Calculated properties

## Zr in P63/mmc, Ir migration by the vacancy mechanism, on Zr's site, paired with a vacancy of Zr
optB86b-vdW on r²SCAN geometries results
remark: the same calculation in r2SCAN missed its lab check on differences between solutes
activation energy of diffusion with equilibrium vacancies: 2.89 eV
activation energy of diffusion at a fixed vacancy concentration: 0.73 eV

## IrO2 in P42/mnm, Cr migration by the vacancy mechanism, on Ir's site, paired with a vacancy of Ir, rich limits set by the pure elements or spontaneous vacancies, ignoring other compounds
PBEsol on r²SCAN geometries results
remark: the same calculation in r2SCAN missed its lab check; diffusion in real samples may be far faster
activation energy of diffusion with equilibrium vacancies (Ir-rich): 7.31 eV
activation energy of diffusion with equilibrium vacancies (O-rich): 4.66 eV

## OsAl in Pm-3m, cubic, In diffusing by the vacancy mechanism, substitutional on the Al site, paired with an Al vacancy, chemical potentials limited by the elemental phases or spontaneous vacancy formation, competing compounds neglected
PBEsol on r²SCAN geometries results
remark: the same calculation in r2SCAN missed its lab check; an upper bound; diffusion in real samples may be far faster
activation energy of diffusion with equilibrium vacancies (Os-rich): 5.91 eV
activation energy of diffusion with equilibrium vacancies (Al-rich): 6.62 eV

## NbN in P-6m2, hexagonal, Sn diffusing by the vacancy mechanism, substitutional on the N site, paired with a N vacancy, chemical potentials limited by the elemental phases or spontaneous vacancy formation, competing compounds neglected
r²SCAN results
remark: this method missed its lab check; an upper bound; diffusion in real samples may be far faster
activation energy of diffusion with equilibrium vacancies (Nb-rich): 5.52 eV
activation energy of diffusion with equilibrium vacancies (N-rich): 8.18 eV

## TaN in P-62m, hexagonal, Sn diffusing by the vacancy mechanism, substitutional on the Ta site, paired with a Ta vacancy, chemical potentials limited by the elemental phases or spontaneous vacancy formation, competing compounds neglected
PBEsol on r²SCAN geometries results
remark: the same calculation in r2SCAN missed its lab check; may not be converged with the cell's size; diffusion in real samples may be far faster
activation energy of diffusion with equilibrium vacancies (Ta-rich): 7.67 eV
activation energy of diffusion with equilibrium vacancies (N-rich): 4.98 eV

## Os in P63/mmc, hexagonal, Au diffusing by the vacancy mechanism, substitutional on the Os site, paired with V_Os
RPBE on r²SCAN geometries results
remark: the same calculation in r2SCAN missed its lab check on differences between solutes
activation energy of diffusion with equilibrium vacancies: 5.45 eV
activation energy of diffusion at a fixed vacancy concentration: 2.38 eV

## Pd2Si in P-62m, Os migration by the vacancy mechanism, on Pd's site, paired with a vacancy of Pd, rich limits set by the pure elements or spontaneous vacancies, ignoring other compounds
PBEsol on r²SCAN geometries results
remark: the same calculation in r2SCAN missed its lab check; diffusion in real samples may be far faster
activation energy of diffusion with equilibrium vacancies (Pd-rich): 3.14 eV
activation energy of diffusion with equilibrium vacancies (Si-rich): 1.99 eV